## Cu5AgSn2 [Pmm2]
MACE-MPA-0 (machine-learned potential) results
bulk modulus: 94 GPa

## GaVCGe [#156]
PBE results
net moment: 0.13 μB per atom